DFT results

bare monoclinic-phase ZrO2 (-111) substrate, surface Zr atom (bonded to 6 O and H, and to C of the adsorbate; 1.5 Å below the adsorbate-free surface's top heavy atom) beside intact adsorbed Hf(NEtMe)4, 0.75 nm⁻² coverage by PBEsol ΔSCF on r2SCAN+rVV10 geometries (remark: its lab check passed, but had no case like this; its calibration, in a metal, may not carry over; less sure, as electrons probably drifted into a level that the hole pulls down; less sure for a transition metal in a compound) -> Zr 3d5/2 XPS peak position on a binding-energy scale zeroed at the adsorbate-free surface's vacuum level and calibrated with one measured line 186.31 eV